Simulation summary

r2SCAN+rVV10 predicts that a C atom (in C6H10; bonded to 3 H and C; one of 2 alike) of reacted 3-hexyne (turned into C7H13 (with CH3 from the slab, on Si)) on (101) face of alpha-cristobalite SiO₂ with 2.4 O-bound trimethylsilyl groups and 2.4 OH groups per square nanometre (surface coverage 0.61 nm⁻²) (remark: one of several forms of this termination; other products may be lower) has a bond length C-H of 1.09 Å, a bond length C-C of 1.53 Å and a height above the adsorbate-free surface's top heavy atom of -1.1 Å. r2SCAN+rVV10 predicts that N₂ adsorbed on clean Si(100)-(2×2), primitive cell, buckled dimers (molecular adsorbate, areal density 0.85 nm⁻²) has a shortest bond from adsorbate N to surface Si of 1.90 Å and a largest change in N-N bond length on adsorption of 0.013 Å. r2SCAN+rVV10 predicts that F atom adsorbed on bare InAs(110) (coverage of 0.64 nm⁻²) (remark: a self-trapped state could be lower; the gap nearly closes, so it's sensitive to the cell and method) has a nonlocal dispersion term of the adsorption energy of -0.11 eV, a zero-point energy change on adsorption of 0.05 eV and a highest harmonic wavenumber of the adsorbate of 339 cm-1. CCSD(T)//ωB97X-D3(BJ) predicts that dissociative ionization of gaseous HfOI into HfO + I⁺ + 2 e⁻ by electron impact (remark: not checked against measurements; includes a large, rough spin-orbit shift) has a thermochemical threshold energy at 0 K of 12.87 eV. rev-vdW-DF2//r2SCAN+rVV10 predicts that the reaction Ru(tmm)(CO)3 → Ru(tmm)(CO)2* + CO (Ru(tmm)(CO)3 = tricarbonyl(trimethylenemethane)ruthenium) at a full inhibitor layer of 3-hexyne (bound by hexyne + H* → C6H11*; 2.7 per nm²), less one molecule per cell, on Mo native oxide, modeled as a-MoO₃ with 4.1 OH/nm² (lateral cell area: 1.46 nm²) (remark: not checked against measurements; one patch of a glass that a learned potential made) has a reaction energy (from the separated reactants to the adsorbed products) of 1.15 eV and a reaction energy (from the separated reactants to the separated products) of 1.01 eV. HSE06 on r2SCAN geometries gives an O atom (bonded to 2 In and 1 Ga; 2.54 Å from the defect) at an O vacancy (charge +2; the missing O was bonded to 2 In and 2 Zn; nearest metals Zn at 2.1 Å, In at 2.3 Å, In at 2.4 Å, Zn at 2.6 Å and Ga at 3.2 Å) in InGaZnO₄ with an amorphous structure (remark: such values missed their lab check; a learned potential made the glass) a quadrupole coupling C_Q of ¹⁷O of 4.29 MHz. DFT-LDA predicts that wurtzite ZnO with 66.7% Mg on the cation sublattice ((0001) epitaxial film, +2% biaxial strain, alloy modeled by one Mg₃₂Zn₁₆O₄₈ SQS) (remark: not checked against measurements) has a lattice constant a of 3.293 Å and a lattice constant c of 4.894 Å. transition-state theory with Eckart tunneling on r2SCAN-D4//ωB97X-D3(BJ) gives the gas-phase ligand exchange Rh(acac)3 + BH3 → RhH(acac)2 + BH2OC(CH3)(CHC(CH3)(O)) (acac: acetylacetonate) (remark: not checked against measurements; overstated, as the saddle lies below the reactants) a log10 of the rate constant in cm³ molecule⁻¹ s⁻¹ (100 °C, high-pressure limit) of -14.0, a log10 of the rate constant in cm³ molecule⁻¹ s⁻¹ (200 °C, high-pressure limit) of -13.9, a log10 of the rate constant in cm³ molecule⁻¹ s⁻¹ (300 °C, high-pressure limit) of -13.8 and a log10 of the rate constant in cm³ molecule⁻¹ s⁻¹ (400 °C, high-pressure limit) of -13.6.